Calculations on the H–Li complex ($\mathrm{H_{i}}$–$\mathrm{Li_{Zn}}$) in InGaZnO$_4$ (indium gallium zinc oxide) (#10) (Ga and Zn ordered in rows, charge 0, C1 symmetry, local vibrational mode: the highest of 3, mainly a stretch of O-H) with HSE06 at r2SCAN's lattice (remark: rough, as the stretch pulls hard on its neighbours) yield a harmonic frequency ω of 3149 cm-1. With HISS, we obtain for Au on Ga's site in wurtzite GaN (P63mc) (net spin 3 μB at charge +1 and 2 μB at charge 0) a generalized coordinate change ΔQ, charge states +1/0 of 2.73 amu^½ Å and a maximum ionic displacement between the +1 and 0 charge states of 0.16 Å. With ωB97M-V/SMD//B3LYP-D4, we obtain for the wet-etch step in which water, with the help of H$_2$SO$_4$(aq), cleaves the B-O bond of B(OH)$_2$-OSi(OH)$_3$ (model cluster for borosilicate glass) (with 3 extra water molecules treated explicitly, 1 mol L⁻¹ preassembled etchant, via an associative pathway) (remark: this method missed its lab check) a gas-phase electronic contribution to ΔG‡ at 25 °C of -3.7 kJ mol⁻¹, a continuum solvation contribution to the Gibbs energy of activation at 25 °C of -5.6 kJ mol⁻¹, a ZPE contribution to ΔG‡ at 25 °C of 6.0 kJ mol⁻¹, a thermal enthalpy contribution to the Gibbs free energy of activation at 25 °C of -4.9 kJ mol⁻¹ and an entropic contribution (−TΔS‡) to the Gibbs free energy of activation at 25 °C of 66.0 kJ mol⁻¹. With DD-RSH-CAM, we obtain for interstitial Ta ($\mathrm{Ta_{i}}$) in rutile titanium(IV) oxide (remark: a lower state may be missing; an unsure finite-size correction; the guest may have taken a host atom's site; this method missed its lab check on levels) a zero-phonon line for hole capture in charge state +4 of 3.41 eV, a Franck–Condon shift for hole capture at charge +4 of 0.94 eV, a mean phonon energy ħω for hole capture at q = +4 of 81 meV, a lower bound to the Huang-Rhys S factor for hole capture at a centre in charge state +4 of 11.6, a classical barrier for nonradiative hole capture in charge state +4 of 1.62 eV and a luminescence band maximum for radiative capture of a hole by the defect with charge +4 of 2.47 eV. Calculations on (3-aminopropyl)triethoxysilane adsorbed on amorphous Al2O3 with 7.2 OH per nm² (1.11 nm² cell) with HSE06-D3(BJ)//r2SCAN+rVV10 (remark: not checked against measurements; crowded by its periodic images; one patch of a glass that a learned potential made; the slab has a lower form) yield a molecular ΔE$_{ads}$ (negative for binding) of -2.34 eV. With r2SCAN, we obtain for a Zn atom (bonded to 5 O; 3.36 Å from the defect) at an O vacancy (charge +2; the missing O was bonded to 3 In and 2 Zn; nearest metals Zn at 2.2 Å, In at 2.4 Å, In at 2.4 Å, Zn at 2.4 Å and In at 2.6 Å) in amorphous In-Zn oxide (In:Zn = 1:2) (remark: not checked against measurements; a learned potential made the glass; without the cell's charged background, about 0.2 eV higher per unit of positive charge; with the core hole its sign may differ) an initial-state ΔBE(Zn 1s) vs. the Zn mean in the defect-free film of 0.09 eV and a Zn 1s binding energy shift in the initial-state approximation, relative to the same atom without the defect of 0.05 eV. Calculations on the gas-phase dissociation Ge(NMe2)2 → Ge(NMe2) + NMe2 with ωB97M-V//ωB97X-D3(BJ) (remark: not checked against measurements) yield a ΔE$_{diss}$(0 K) of 2.87 eV. Calculations on interstitial Co in 4H-SiC (P63mc) (net spin 2 μB at charge +1 and 1 μB at charge 0, in a metastable form at charge +1) with HISS (remark: one charge is never the lowest (negative U)) yield a generalized coordinate change ΔQ, charge states +1/0 of 1.98 amu^½ Å and a maximum ionic displacement between the +1 and 0 charge states of 0.22 Å. With HSE06 on r2SCAN geometries, we obtain for an O atom (bonded to 3 Zn; 1.88 Å from the defect) at interstitial H (charge -1; as a hydroxyl; nearest metals Zn at 2.6 Å, Zn at 2.6 Å, Zn at 2.6 Å, Zn at 2.7 Å and Zn at 2.7 Å) in amorphous gallium-zinc oxide (2:1 Ga:Zn) (remark: such values missed their lab check; a learned potential made the glass; metals trap two of the electrons, and in HSE06 such forms are almost never as stable as charge +1; includes a lasting rearrangement of the glass) a ¹⁷O quadrupole coupling constant (C_Q) of 2.34 MHz. Calculations on a free-standing 1.9 nm thick (110) film of RuAl (Pm-3m) (9 atomic layers, with 7.9 H atoms/nm² adsorbed in an ordered layer on the top face, 300 K, current along [001], by projection on atomic spheres) with r2SCAN (remark: a slightly lower magnetic state may exist) yield a G$_{layer}$/G$_{total}$ (ballistic, layer 6 from the top, Al/Ru) of 11.6 %, a G$_{layer}$/G$_{total}$ (ballistic, layer 7 from the top, Al/Ru) of 10.3 %, a G$_{layer}$/G$_{total}$ (ballistic, layer 8 from the top, Al/Ru) of 10.9 % and a G$_{layer}$/G$_{total}$ (ballistic, layer 9 from the top, Al/Ru) of 13.9 %. Calculations on gaseous TiCl3(NH3) (name: amminetrichlorotitanium) with ωB97X-D3(BJ) yield a highest Hirshfeld spin population among the chlorine atoms of 0.03 and a Hirshfeld spin population on coordinated ammonia of 0.02. With HISS, we obtain for Co replacing Hf (CoHf) in monoclinic hafnium(IV) oxide (total magnetic moment 3 μB for q = +2 and 2 μB for q = +1, metastable configuration at q = +2) (remark: the same atoms are lower as another defect; the spin is unsure; the host also self-traps holes; such barriers missed their lab check, and real ones can be far lower) a classical barrier to hole trapping by the defect in charge state +1, from configuration-coordinate curves of 0.09 eV. Calculations on gaseous ReCl4 (name: rhenium tetrachloride) with ωB97M-V//ωB97X-D3(BJ) yield a multiplicity of the electronic ground state of 4. Calculations on a free-standing (110) film of 5 cation layers cut from cubic (Fm-3m) ZrO2 (bare, held to its symmetry) with r2SCAN+rVV10 (remark: not checked against measurements; keeps its phase only while its symmetry is held) yield an avg. cation Bader charge, cation layer no. 1 from surface, avg. of both faces of 2.62 e, an avg. cation Bader charge, cation layer no. 2 from surface, avg. of both faces of 2.70 e and an avg. cation Bader charge, cation layer no. 3 from surface, avg. of both faces of 2.71 e. Calculations on a supported Al_6 cluster on bare MgO(100) (adsorption only, no surface reaction) with HSE06+D3(BJ)//r2SCAN+rVV10 (remark: the same calculation in r2SCAN+rVV10 missed its lab check) yield an energy of the heaped or upright form less the flat-lying form of 0.15 eV. With r2SCAN+rVV10//rev-vdW-DF2, we obtain for the reaction Ti(N(CH3)2)2Cl* → Ti(N(CH3)2)2* + Cl* on N/Ti-terminated TiN(100) (remark: this method puts whole depositions too far uphill) a ΔE$_{rxn}$ (species adsorbed separately) of 0.67 eV. With r2SCAN+rVV10//rev-vdW-DF2, we obtain for *SiH$_3$SiH$_2$SiH$_2$ → *SiH$_3$SiH$_2$ + *SiH$_2$ on the Si-terminated (110) facet of Mo$_5$Si$_3$ (remark: not checked against measurements; a bond is so stretched that an adsorbate may be little more than its pieces) a ΔE$_{rxn}$ (species adsorbed separately) of -0.34 eV. Calculations on a vacant O site near the interface of SiO$_2$ on Si$_3$N$_4$ (distance to interface 1 = 5.1 Å, in a-SiO$_2$, Si coordination number 2, E$_F$ − E$_{VBM}$(a-Si$_3$N$_4$) = 0, μ from the O$_2$ molecule) with HSE06 (remark: one site in one model; includes a wider rearrangement of the stack; not checked against measurements) yield a ΔH$_f$ (q = +1) of 4.48 eV. Calculations on F replacing O (FO) in hexagonal lanthanum sesquioxide (Wyckoff 1a site, coordinated by 6 La and 6 O, mean neighbour distance 2.94 Å) with DD-RSH-CAM (remark: a further charge may be stable; this method missed its lab check) yield a minimum stable charge state of 0.00 e. Calculations on a C atom (in C8H21N2Si; bonded to 3 H and C; one of 6 alike) of reacted SiH2(NHtBu)2 (split into C8H21N2Si (on Co and Si) and H (on Co and Si)) on clean CoSi$_2$(111) surface with Si–Co–Si trilayer termination (coverage = 0.91/nm2) with RPBE ΔSCF on r2SCAN+rVV10 geometries (remark: its lab check passed, but had no case like this; other products may be lower) yield a C 1s core-level binding energy (CLBE, Fermi-level reference, aligned to one measured peak) of 284.75 eV. With PBEsol on rescaled r2SCAN geometries, we obtain for interstitial O ($\mathrm{O_{i}}$) in Ir (iridium) (#225) (p(H$_2$O) = p(H$_2$) = 1 bar, assuming no compound formation) (remark: the same calculation in r2SCAN missed its lab check on heats of solution) a log10 of the oxygen solubility (atoms per host atom) at 100 °C of -68.0, a log10 of the oxygen solubility (atoms per host atom) at 400 °C of -38.7 and a log10 of the oxygen solubility (atoms per host atom) at 800 °C of -25.0. With r2SCAN + T-matrix and Boltzmann transport, we obtain for a substitutional H atom (HSi) in Si (elemental silicon) (q = +1, H relaxed off-site to a vacancy–interstitial-like geometry, no electron–phonon scattering, defect density 1e20 cm⁻³) (remark: this method missed its lab check on dopants that give free carriers; rough, as an atom is too loosely held to be harmonic) a mean phonon-defect scattering rate at 1 THz (force-constant perturbation only) of 2.2 ns⁻¹, a mean phonon-defect scattering rate at 1.5 THz (force-constant perturbation only) of 41 ns⁻¹, a mean phonon-defect scattering rate at 2 THz (force-constant perturbation only) of 470 ns⁻¹, a mean phonon-defect scattering rate at 3 THz (force-constant perturbation only) of 150 ns⁻¹, a mean phonon-defect scattering rate at 4 THz (force-constant perturbation only) of 120 ns⁻¹ and a mean phonon-defect scattering rate at 6 THz (force-constant perturbation only) of 130 ns⁻¹. Calculations on a Ga atom (neighbours O at 1.84, 1.86 and 1.88 Å; H at 1.72 and 1.91 Å; nearest metal In at 3.02 Å; 1.72 Å from the defect) at an O vacancy holding two H (charge 0; as two H on metals; the missing O was bonded to 2 In and 2 Ga; nearest metals Ga at 1.7 Å, Ga at 2.2 Å, In at 2.4 Å, In at 2.4 Å and Zn at 3.6 Å) in amorphous In-Ga-Zn oxide (In:Ga:Zn = 4:2:3) with HSE06 on r2SCAN geometries (remark: such values missed their lab check; a learned potential made the glass) yield a ⁷¹Ga quadrupole coupling constant (C_Q) of 24.4 MHz and an electric field gradient asymmetry parameter of 0.52. Calculations on the polar dissociation of an isolated SbH$_2$(SH) molecule to SbH(SH)⁺ and H⁻ by electron impact with ωB97M-V//ωB97X-D3(BJ) (remark: not checked against measurements) yield a thermodynamic energy threshold E$_{thr}$ at 0 K of 9.68 eV. With r2SCAN-D4//ωB97X-D3(BJ), we obtain for the gas-phase dissociative electron attachment e⁻ + As(NMe2)3 → As(NMe2)2⁻ + NMe2 (remark: not checked against measurements) a thermodynamic energy threshold E$_{thr}$ at 0 K of 1.39 eV. With ωB97M-V//ωB97X-D3(BJ), we obtain for gaseous YClBr (name: bromochloroyttrium) (remark: not checked against measurements) an adiabatic ionization energy (AIE) of 6.55 eV. With HSE06 (partly with r2SCAN force constants) + T-matrix and Boltzmann transport, we obtain for Ge replacing Ga (GeGa) in alpha-gallium sesquioxide (defects of charge +1 at 1×10²⁰ cm⁻³, no scattering by free electrons or holes, mean over crystal directions) (remark: the same calculation in r2SCAN missed its lab check on dopants that give free carriers; the defect's scattering is probably a little low) a κ$_{lat}$ at 300 K with the defect modeled as a pure force-constant perturbation of 14.4 W m⁻¹ K⁻¹. With PBEsol on r2SCAN geometries, we obtain for Ti replacing Cu (TiCu) in CuAl$_2$ (copper dialuminide) (#140) (remark: not checked against measurements) a Ti impurity formation energy, referenced to bulk Ti and bulk Cu of 1.22 eV. With PBEsol on r2SCAN geometries, we obtain for Mn replacing Ni (MnNi) in NiAl (nickel monoaluminide) (#221) (rich limits from the elemental reference phases or the onset of spontaneous vacancy formation, neglecting secondary compound phases) (remark: not checked against measurements) a solution energy of Mn under Ni-rich conditions, relative to bulk Mn of 1.32 eV and a solution energy of Mn under Al-rich conditions, relative to bulk Mn of 0.20 eV. Calculations on the P42/mnm phase of SnO$_2$ containing 1.7×10²¹ chlorine atoms per cm³ in place of 3.12% of its oxygen atoms (ordered neutral dopants, lattice constants fixed at pristine r2SCAN values, dopant site symmetry mm2, SOC neglected) with LAK on r2SCAN geometries (remark: not checked against measurements; another form is close in energy, and other methods may prefer it) yield an E$_F$ − E$_C$ (undoped host with the same number of electrons in jellium) of 1.542 eV. With ωB97M-V/SMD//B3LYP-D4, we obtain for the aqueous cleavage of the Si-O bond of Si(OH)3-OC2H5 (a cluster model of deposited SiO2) by F⁻ (3 additional explicit water molecules, 1 M etchant, associative mechanism) (remark: this method missed its lab check) a gas-phase electronic contribution to ΔG‡ at 25 °C of -61.5 kJ mol⁻¹, a continuum solvation contribution to the Gibbs energy of activation at 25 °C of 57.6 kJ mol⁻¹, a ZPE contribution to ΔG‡ at 25 °C of 12.0 kJ mol⁻¹, a thermal enthalpy contribution to the Gibbs free energy of activation at 25 °C of -8.4 kJ mol⁻¹ and an entropic contribution (−TΔS‡) to the Gibbs free energy of activation at 25 °C of 74.8 kJ mol⁻¹. Calculations on the reaction BH3(g) → BH2* + H* (dissociative adsorption) at the two atoms of one dimer (bare Ge and bare Ge) on clean strained Ge(001)-(2×1), ε$_∥$ = −1.5% (2.48 nm² supercell) with r2SCAN+rVV10 (remark: other bonds change too) yield a ΔZPE of reaction (separated reactants → product) of 0.06 eV.